First-principles data

r2SCAN+rVV10 run on amorphous SiO2 with 4.1 OH per nm², band of the bend of OH bonded to Si (mixed with the motion of the slab's own bonds; the lower in wavenumber of 2 such; one mode per cell) at the reacting site before the step O-H* + SiH2I2 → O-SiH2I* + HI, 1.5 nm² cell (remark: not checked against measurements; one small patch, and a learned potential made the glass; less sure, as it couples to atoms that were held) finished: surface-normal component of the infrared intensity per cell = 20 km/mol
HISS run on substitutional nitrogen impurity (N_O) in amorphous InGaZnO4, substituting an O whose pristine bonds were Ga 1.92 Å, Zn 2.00 Å, Ga 2.11 Å, In 2.25 Å (remark: a learned potential made the glass; not checked against measurements, and a related check on crystals missed; a single hole may be bound too weakly; one site in one model) finished: Ec − ε(0/1+) = 0.98 eV, ε(0/1+) − Ev = 2.33 eV
DFT (PBEsol) run on W transport along the (10-13)/[1-210] symmetric tilt grain boundary in hexagonal close-packed Ru (remark: the same calculation in r2SCAN missed its lab check) finished: migration energy of the W–vacancy pair on Ru sites along [1-210] = 1.34 eV, migration energy of the W–vacancy pair on Ru sites along [30-3-2] = 3.09 eV
DFT (LDA) run on Y-substituted rutile TiO2 with interstitial lithium (16-f.u. supercell, 1 Y_Ti, 1 Li_i), lowest-energy config. found, stress = 0, SG P1, ideal rutile axes, a ≤ b (remark: not checked against measurements; the rutile cell can't hold a distortion that may lower it) finished: lattice parameter a = 4.571 angstrom, unit-cell edge length b = 4.617 angstrom, lattice parameter c = 2.952 angstrom, unit-cell volume per formula unit (V/Z) = 31.15 Å^3, largest absolute difference between a cell angle and 90° = 0.5 deg
DFT (PBEsol) run on Si(111) slab bearing a single chemisorbed OH on every top-layer atom, band of the Hf-O stretch of O bonded to Hf and Si (mixed with the motion of the slab's own bonds; one mode per cell) at the reacting site after the step O-H* + HfCl4 → O-HfCl3* + HCl, in-plane cell area of 1.2 nm² (remark: an idealized termination; the product may have lower forms) finished: d_avg of the bonds involved in the stretching mode = 1.951 angstrom
r2SCAN-D4//ωB97X-D3(BJ) run on pre-reactive complex for the protonolysis reaction Ta(CH3)3Cl2 + HCOOH → Ta(HCOO)(CH3)2Cl2 + CH4 in the gas phase, 2S+1 = 1 (remark: not checked against measurements) finished: enthalpy change from the free reactants at 298 K = -36.5 kJ/mol
PBEsol on HSE06 geometries run on amorphous HfO2 on an amorphous SiO2 substrate, O vacancy with added H (charge -1; 1.6 Å into the amorphous HfO2 from the interface; nearest its centre are H at 0.0 Å, Hf at 2.0 Å and Hf at 2.0 Å) in a stack (remark: atoms' shifts narrowly missed their lab check; one small model of the interface; includes a wider rearrangement of the stack; atoms move off their sites) finished: defect-induced ΔEB(Hf 4f) (initial state, averaged over 2 atoms 2.0 Å from the defect center) = -0.32 eV, initial-state shift in the 1s binding energy of one oxygen atom caused by the defect centered 2.3 Å away = -0.30 eV, defect-induced chemical shift of the oxygen 1s binding energy (initial state, one atom, lower-valued of 2 environments at 2.5 Å from the defect centre) = -0.50 eV, defect-induced initial-state O 1s binding-energy shift for one atom 2.5 Å from the defect center (higher-valued of 2 site types at that distance) = -0.26 eV, initial-state shift in the 4f binding energy of one hafnium atom caused by the defect centered 2.7 Å away = -0.16 eV, defect-induced ΔEB(O 1s) (initial state, averaged over 2 atoms 2.7 Å from the defect center) = -0.31 eV
r2SCAN+rVV10 run on clean La2O3(0001) (hexagonal polymorph), etch step *LaBr2 + HBr(g) → *LaBr2-Br + H (on 1 O), where Br is shared with La (HBr splitting its H-Br bond; once the site has reacted with 2 HBr), simulation cell of 1.20 nm² (remark: not checked against measurements; a barrierless path may exist; a lower path may exist; the saddle may be that of another motion) finished: E(TS) − E(adsorbed reactants) = 0.03 eV, ΔETS vs. isolated reactants = -0.33 eV, reverse barrier height = 1.94 eV
r2SCAN+rVV10 run on MgAl2O4 (amorphous), one H2O molecule, guest at the saddle point, in the migration bottleneck of one glass model, centred 1.09 Å from the nearest atom before gas insertion, tightest contact H to O 1.47 Å (remark: a learned potential made the glass; bonds of the glass change; for the intact gas, which may also react with the glass; the gas reacts beyond the saddle) finished: 7th highest harmonic frequency of the guest (host atoms fixed) = 540 cm^-1, 8th highest harmonic frequency of the guest (host atoms fixed) = 340 cm^-1
r2SCAN+rVV10 run on C2H4 on the clean TiN(111) surface, Ti-terminated, molecular adsorption, coverage 1.08 nm⁻² (remark: this method missed its lab check; the slab's magnetism is unchecked; the slab's magnetism is probably much exaggerated; at best metastable, as a reacted form is lower in r2SCAN+rVV10) finished: E_ads (negative for stable adsorption) = -2.70 eV
hybrid DFT (HSE06) run on missing O atom near the interface of amorphous La2O3 with amorphous SiO2, 2-coordinated site (all Si) in amorphous SiO2, 4.6 Å away from interface 2 (remark: one site in one model) finished: total spin magnetization in charge state 0 = 0.00 Bohr magnetons, nearest Si–Si spacing across the vacancy for q = 0 = 2.40 angstrom
DFT (r2SCAN) run on Pb2ZrTiO6 in R3m, no. 160, point defect Ir_{Ti} (remark: this charge state isn't settled) finished: shortest Ir–O separation, defect charge +4 = 1.88 angstrom, Ir dopant offset from the lattice site at q = +4 = 0.12 angstrom
hybrid DFT (HSE06) run on interstitially incorporated C close to where the SiO2 film meets the 4H-SiC(11-20) substrate, 0.7 Å from interface 2 on the a-SiO2 side, q = +2: 1 C + 1 O neighbours, q = -2: 1 O + 2 Si neighbours (remark: one site in one model; this method missed its lab check) finished: isotropic part of the C-13 hyperfine tensor on the atom with the most spin, charge state -1 = 76.9 MHz
hybrid DFT (HSE06) run on Ga3AlP4 in P-43m, no. 215, point defect Ta_{Ga}, ordered compound, μi set to the pure elements (remark: a hybrid suits this metal reservoir poorly; not checked against measurements) finished: defect formation enthalpy with the Fermi energy at midgap = 2.17 eV, favored charge state for the Fermi level at the gap center = 0.00 e, formation energy (charge +2, Fermi level at VBM) = 0.78 eV, formation energy (charge +1, Fermi level at VBM) = 1.17 eV, formation energy (charge 0, Fermi level at VBM) = 2.17 eV, formation energy (charge -1, Fermi level at VBM) = 4.39 eV
PBEsol on r2SCAN geometries run on NbSi2 in P6222, no. 180, palladium diffusion via vacancies, on the Si sublattice, in a pair with one Si vacancy (remark: not checked against measurements; activation energies built on it missed their lab check) finished: migration energy along [001] = 0.92 eV, upper-bound activation energy for migration in three dimensions = 1.24 eV, energy of the highest solute–vacancy exchange transition state above the lowest-energy solute–vacancy pair = 0.92 eV
DFT (r2SCAN) run on PdSi in Pnma, no. 62, free-standing [010] NW (diameter 0.99 nm), 18 atoms per unit cell, composition Pd9Si9 finished: average change in bond distances from the unrelaxed bulk cut to the optimized geometry = -1.8 %, maximum wire width measured from nucleus to nucleus = 9.0 angstrom
RPBE//r2SCAN+rVV10 run on initially bare Co(0001), after adsorbing 4.8 H per nm², 0.63 nm² cell (remark: r2SCAN+rVV10 missed its lab check on level shifts) finished: φ = 4.79 eV, Δφ vs. the unmodified surface = -0.04 eV
DFT (r2SCAN) run on amorphous In-Ga-Zn oxide (In:Ga:Zn = 10:1:1), O atom (bonded to 3 In at 2.00 to 2.12 Å), defect-free, quenched sample 7 (remark: such values missed their lab check; a learned potential made the glass) finished: ¹⁷O NMR quadrupolar coupling parameter C_Q = 4.78 MHz, quadrupolar asymmetry parameter ηQ = 0.74
DD-r2SCAN run on corundum (Al2O3), Va_{Al}-Ge_{Al} pair, most favourable atomic arrangement for each defect charge (remark: not checked against measurements) finished: relaxation volume at charge -2, Fermi level at the top of the valence band = 4.6 Å^3, relaxation volume in charge state -2 with the Fermi level at the conduction band minimum = -11.5 Å^3, strain derivative of the defect formation energy, dE_f/dε, for biaxial tension in the (001) plane, q = -2, EF at the VBM = -223 meV/%, formation energy change per unit tensile strain under [100] uniaxial stress, q = -2, EF at the valence band maximum = -79 meV/%
PBEsol ΔSCF on r2SCAN+rVV10 geometries run on bare β-Ga2O3(010), surface Ga atom (bonded to 3 O, and to F of the adsorbate; 0.1 Å below the adsorbate-free surface's top heavy atom; one of 3 alike) beside intact adsorbed MoF6, coverage 0.73 per nm² (remark: its lab check passed, but had no case like this; the surface is metastable, as it has a lower form; partly dissociated, with a bond stretched by over 18%; its calibration, in a metal, may not carry over; at best metastable, as a reacted form is lower; a bond of the surface opens) finished: BE(Ga 2p3/2) relative to E_vac of the surface prior to adsorption (single-line experimental calibration) = 1122.82 eV
hybrid DFT (HSE06) run on monoclinic ZrO2 in P21/c, Pd on Zr's site, charge +2, spin 1, about C1 symmetry, nucleus: O with 3 Zr at 2.03 to 2.22 Å, 2.72 Å from the atom with the most spin (remark: a lower, rearranged state exists) finished: Np↑ − Np↓ in the atom's PAW sphere = 0.053 electrons
RPBE//rev-vdW-DF2 run on step RhCl(PF3)2* + B* → Rh(PF3)2* + BCl* on Rh(111) with a preadsorbed B coverage of 23.5 nm⁻², in-plane cell area 1.57 nm² (remark: the surface itself rearranges; a bond is so stretched that an adsorbate may be little more than its pieces; the layer rearranges into a higher form than its reference, and a lower one may exist; it may split as it lands; the layer has a lower arrangement that the search missed; the barrier may be far too high, as the path may not begin at the reactant's lowest pose; the search may have missed a lower arrangement of the layer) finished: activation energy Ea (reference: reactants adsorbed separately) = 1.64 eV
HSE06 on r2SCAN geometries run on amorphous In-Ga oxide (In:Ga = 1:1), O atom (bonded to 1 In and 2 Ga; 3.89 Å from the defect) at interstitial H (charge -1; as H on metal; nearest metals In at 1.7 Å, Ga at 2.7 Å, In at 2.8 Å, Ga at 2.8 Å and Ga at 3.4 Å) (remark: such values missed their lab check; a learned potential made the glass; usually not the lowest form at this charge) finished: ¹⁷O NMR quadrupolar coupling parameter C_Q = 4.14 MHz
DD-r2SCAN run on rutile TiO2, point defect Va_{Ti}, total magnetic moment 1 μB for q = -3 and 0 μB for q = -4 (remark: one charge is never the lowest (negative U); depends on the cell's size) finished: generalized coordinate change ΔQ, charge states -3/-4 = 2.90 amu^½ Å, maximum atomic displacement between charge states -3 and -4 = 0.24 angstrom
DFT (r2SCAN) run on Ni3Sn4 in C2/m, no. 12, Ni3Sn4-type structure, axes b < c < a, β = 105°, in shear on (010) along [001], other stresses relaxed finished: relative volume change at 21% shear strain = 2.5 %, relative volume change at 22.8% shear strain = 3.0 %, relative volume change at 24.5% shear strain = 3.5 %
PBE0-D3(BJ) on r2SCAN+rVV10 geometries run on amorphous As2Se3, one CO2 molecule, at one cell's bottleneck, centred 2.23 Å from the nearest atom of the undisturbed glass, closest contact C to As 2.92 Å (remark: not checked against measurements; a learned potential made the glass; a lower path may be missing) finished: Ea for permeation (highest transition state on the easiest route through the glass vs. the free gas) = 0.82 eV, diffusion activation energy ED (maximum along the most favourable pathway through the glass, measured from the most stable site) = 1.03 eV
PBEsol ΔSCF on r2SCAN geometries run on amorphous Ta2O5 between TiN(001) electrodes with 5.2 more O per nm², added Al atom (bonded to 1 O at 1.79 Å and 4 N at 2.09 to 2.15 Å; 0.3 Å outside the electrode's outer plane) at Al on Ti's site (0.3 Å outside the electrode's outer plane) in a stack (remark: atoms' shifts narrowly missed their lab check; one small model of the interface; the oxide's binding energies are probably too high) finished: Al 2p BE (vs. EF, calibrated to one measured line) = 74.40 eV
HSE06 on r2SCAN geometries run on amorphous In-Ga-Zn-O (In:Ga:Zn = 1:4:1), H atom (of a hydroxyl; nearest O at 0.974 and 1.91 Å; its O has Ga at 1.88 Å (which has 4 O), In at 2.10 Å (6 O)) at interstitial H (charge -1; as a hydroxyl; nearest metals Ga at 2.5 Å, Ga at 2.6 Å, In at 2.8 Å, Ga at 2.8 Å and Ga at 3.6 Å) (remark: such values missed their lab check, which had only other elements; a learned potential made the glass; metals trap two of the electrons, and in HSE06 such forms are almost never as stable as charge +1) finished: C_Q(²H) = 0.262 MHz, quadrupolar asymmetry parameter ηQ = 0.09
PBEsol + dilute-defect thermodynamics with r2SCAN vibrations run on MoSi2 in I4/mmm, interstitial Mo, in an open site, not as a dumbbell, lowest such form found (remark: not checked against measurements; may not be converged with the cell's size) finished: log10 of the equilibrium defect concentration per lattice site at 400 °C in the stoichiometric crystal = -67.9, log10 of the equilibrium defect concentration per lattice site at 400 °C with 0.2 at.% excess Mo = -47.7, log10 of the equilibrium defect concentration per lattice site at 400 °C with 0.2 at.% excess Si = -82.4
PBEsol on r2SCAN+rVV10 geometries run on perovskite-type BaTiO3 in which tantalum replaces 1 of the titanium atoms and nitrogen replaces 1 of the oxygen atoms in 8 formula units, stress-free monoclinic Cm phase, most stable ordering found, pseudocubic frame with a ≤ b ≤ c (remark: not checked against measurements) finished: mean Born effective charge Z*aa of Ta = 7.13 e, average Born dynamical charge of Ta along b = 7.13 e, average Born effective charge of Ta along the c axis = 7.97 e, mean Born effective charge Z*aa of O = -3.09 e, average Born dynamical charge of O along b = -3.09 e, average Born effective charge of O along the c axis = -2.86 e
LAK with a full core hole on r2SCAN geometries run on amorphous In-Ga-Zn-O (In:Ga:Zn = 5:1:6), O atom (neighbours Zn at 1.82 Å (which has 3 O), In at 2.09 Å (5 O), In at 2.10 Å (5 O)), pristine, quenched model 5, 1 eV broadening, energies calibrated against the measured ZnO peak (remark: not checked against measurements; a learned potential made the glass) finished: O K-edge XAS peak cross-section (1st of 3 peaks) = 1.01 Mb, O K-edge XAS peak cross-section (peak 2 of 3) = 0.56 Mb, O K-edge absorption cross section at the 3rd of 3 peaks = 0.45 Mb
RPBE//r2SCAN+rVV10 run on clean GaN(0001)-2×2 with Ga adatoms, reaction SiH2Cl2(g) → SiH2Cl* + Cl* (dissociative adsorption; SiH2Cl goes to the Ga adatom and Cl to the Ga rest atom) at an adatom and the nearest rest atom (bare Ga and bare Ga), 1.05 nm² cell (remark: not checked against measurements) finished: adsorption energy before reaction (negative if bound) = 0.34 eV, product energy referenced to the separated reactants, at the energetically preferred site found = -0.77 eV